bixbyite In2O3 (Ia-3), Pd on In's site, on the 8a site with 6 O neighbours at a mean 2.18 Å, in the growth that favours it most, with chemical potentials relative to the elements of -0.08 eV for Pd and -2.98 eV for In by r2SCAN with HSE06 band edges (remark: not checked against measurements) → formation energy at the VBM for charge state +1 -1.47 eV, formation energy for E_F in the middle of the band gap -0.17 eV
hafnium zirconate (P2_1, #4), F interstitial (F(i)), an ordered alloy, in the growth that favours it most, with chemical potentials relative to the elements of -2.81 eV for F by r2SCAN with HSE06 band edges (remark: a lower state may be missing; not checked against measurements) → formation energy at the VBM for charge state 0 2.92 eV, formation energy at the VBM for charge state -1 4.01 eV, formation energy for E_F in the middle of the band gap 1.16 eV
ZB gallium monoarsenide, Ga-site Au (AuGa), in the growth that favours it most, with chemical potentials relative to the elements of 0 eV for Au and -0.83 eV for Ga by r2SCAN with HSE06 band edges (remark: a lower state may be missing; not checked against measurements) → formation energy at the VBM for charge state 0 1.50 eV
cubic gallium(III) antimonide, Ga-site Mg (MgGa), in the growth that favours it most, with chemical potentials relative to the elements of -0.82 eV for Mg and -0.42 eV for Ga by r2SCAN+rVV10 with HSE06 band edges + a hydrogenic model with r2SCAN's band mass (remark: an unsure finite-size correction; not checked against measurements) → formation energy at the VBM for charge state 0 0.84 eV
wurtzite zinc monoxide, O-site F (FO), in the growth that favours it most, with chemical potentials relative to the elements of -3.9 eV for F and -3.28 eV for O by r2SCAN with HSE06 band edges (remark: not checked against measurements) → formation energy at the VBM for charge state +1 -2.10 eV, formation energy for E_F in the middle of the band gap -0.83 eV
sinoite (disilicon dinitride oxide), O-site P (PO), with the pure elements as reservoirs by HSE06 (remark: not checked against measurements) → formation energy at the VBM for charge state -1 9.92 eV
α-GeTe (R3m), Pb on Ge's site, in the growth that favours it most, with chemical potentials relative to the elements of -0.89 eV for Pb and 0 eV for Ge by r2SCAN+rVV10 with HSE06 band edges (remark: not checked against measurements) → formation energy at the VBM for charge state 0 0.34 eV, formation energy for E_F in the middle of the band gap 0.34 eV
tetragonal hafnium(IV) oxide, Ta interstitial (Ta(i)), in the growth that favours it most, with chemical potentials relative to the elements of 0 eV for Ta by r2SCAN with HSE06 band edges (remark: a lower state may be missing; not checked against measurements) → formation energy at the VBM for charge state +3 -7.11 eV, formation energy at the VBM for charge state +2 -3.13 eV, formation energy at the VBM for charge state +1 0.82 eV
3C-carborundum (F-43m, #216), Si-site Pb (PbSi), in the growth that favours it most, with chemical potentials relative to the elements of 0 eV for Pb and -0.59 eV for Si by r2SCAN with HSE06 band edges (remark: not converged with the cell's size; not checked against measurements) → formation energy at the VBM for charge state 0 4.35 eV, formation energy for E_F in the middle of the band gap 4.35 eV
w-aluminium nitride, Al-site Pd (PdAl), in the growth that favours it most, with chemical potentials relative to the elements of -0.13 eV for Pd and -2.23 eV for Al by r2SCAN with HSE06 band edges (remark: not checked against measurements) → formation energy at the VBM for charge state +2 3.36 eV, formation energy at the VBM for charge state +1 3.84 eV, formation energy at the VBM for charge state 0 5.27 eV, formation energy at the VBM for charge state -1 8.05 eV, formation energy at the VBM for charge state -2 11.80 eV, formation energy for E_F in the middle of the band gap 5.25 eV
zinc-blende InP (F-43m), Sn on In's site, in the growth that favours it most, with chemical potentials relative to the elements of 0 eV for Sn and -0.58 eV for In by r2SCAN+rVV10 with HSE06 band edges (remark: not checked against measurements) → formation energy at the VBM for charge state +1 -0.78 eV, formation energy for E_F in the middle of the band gap -0.08 eV
wurtzite CdSe (P63mc), Zr on Cd's site, in the growth that favours it most, with chemical potentials relative to the elements of -1.84 eV for Zr and 0 eV for Cd by r2SCAN+rVV10 with HSE06 band edges + a polaron self-interaction correction (remark: not checked against measurements) → formation energy at the VBM for charge state +1 0.21 eV
anatase (titanium(IV) oxide), Zn interstitial (Zn(i)), in the growth that favours it most, with chemical potentials relative to the elements of 0 eV for Zn by r2SCAN with HSE06 band edges (remark: a lower state may be missing; not checked against measurements) → formation energy at the VBM for charge state +2 -5.69 eV, formation energy for E_F in the middle of the band gap -2.06 eV
zinc-blende gallium monophosphide (F-43m, #216), Ti interstitial (Ti(i)), in the growth that favours it most, with chemical potentials relative to the elements of -1.6 eV for Ti by r2SCAN with HSE06 band edges (remark: a lower state may be missing; not checked against measurements) → formation energy at the VBM for charge state +2 1.66 eV, formation energy at the VBM for charge state +1 2.26 eV, formation energy at the VBM for charge state 0 4.19 eV, formation energy at the VBM for charge state -1 6.42 eV, formation energy for E_F in the middle of the band gap 3.39 eV
ScAl7N8 (Cm), O on N's site, an ordered alloy, on the 2a site with 3 Al + 1 Sc neighbours at a mean 1.92 Å, in the growth that favours it most, with chemical potentials relative to the elements of -4.83 eV for O and -1.96 eV for N by r2SCAN with HSE06 band edges (remark: the host itself is unstable; the chemical potentials are unsure; an unsure finite-size correction; not checked against measurements) → formation energy at the VBM for charge state -3 18.69 eV
tetraboron carbide (Cm, #8), Cu interstitial (Cu(i)), in the growth that favours it most, with chemical potentials relative to the elements of 0 eV for Cu by r2SCAN with HSE06 band edges (remark: a lower state may be missing; an unsure finite-size correction; not checked against measurements) → formation energy at the VBM for charge state +3 2.49 eV
Dy2O3 (Ia-3), interstitial P, with the pure elements as reservoirs by HSE06 (remark: a lower state may be missing; an unsure finite-size correction; the guest's 4f shell is frozen; not checked against measurements) → formation energy at the VBM for charge state +5 -10.07 eV
zinc-blende aluminium arsenide (F-43m, #216), W interstitial (W(i)), in the growth that favours it most, with chemical potentials relative to the elements of 0 eV for W by r2SCAN with HSE06 band edges (remark: a lower state may be missing; an unsure finite-size correction; not checked against measurements) → formation energy at the VBM for charge state +3 2.59 eV
B3 aluminium antimonide, Mg interstitial (Mg(i)), with the pure elements as reservoirs by HSE06 (remark: a lower state may be missing; the guest may have taken a host atom's site; not checked against measurements) → formation energy at the VBM for charge state 0 1.62 eV
ferroelectric lithium metatantalate, Zn interstitial (Zn(i)), in the growth that favours it most, with chemical potentials relative to the elements of 0 eV for Zn by r2SCAN with HSE06 band edges (remark: a lower state may be missing; the guest may have taken a host atom's site; not checked against measurements) → formation energy at the VBM for charge state +2 -6.38 eV, formation energy for E_F in the middle of the band gap -0.94 eV
diamond-cubic germanium (Fd-3m, #227), Mn at a substitutional site (MnGe), in the growth that favours it most, with chemical potentials relative to the elements of -0.45 eV for Mn and 0 eV for Ge by r2SCAN with HSE06 band edges (remark: an unsure finite-size correction; a lower state may be missing; the defect may not keep this charge in a larger cell; not checked against measurements) → formation energy at the VBM for charge state +1 2.12 eV
diarsenic triselenide (C2/m, #12), Se-site Ge (GeSe), on the 4i site with 3 As neighbours at a mean 2.64 Å, in the growth that favours it most, with chemical potentials relative to the elements of -0.49 eV for Ge and -0.2 eV for Se by r2SCAN+rVV10 with HSE06 band edges (remark: a lower state may be missing; not checked against measurements) → formation energy at the VBM for charge state 0 1.66 eV, formation energy at the VBM for charge state -1 2.44 eV, formation energy at the VBM for charge state -2 2.65 eV, formation energy for E_F in the middle of the band gap 1.59 eV
tetragonal BaTiO3 (P4mm), Rh on Ti's site, with the pure elements as reservoirs by HSE06 (remark: the perfect host is probably unstable at 0 K; a hybrid suits this metal reservoir poorly; not checked against measurements) → formation energy at the VBM for charge state -1 9.00 eV, formation energy at the VBM for charge state -2 11.70 eV, formation energy at the VBM for charge state -3 15.01 eV
hexagonal boron nitride, As interstitial (As(i)), with the pure elements as reservoirs by HSE06 (remark: a lower state may be missing; not checked against measurements) → formation energy at the VBM for charge state -1 9.40 eV, formation energy at the VBM for charge state -2 14.39 eV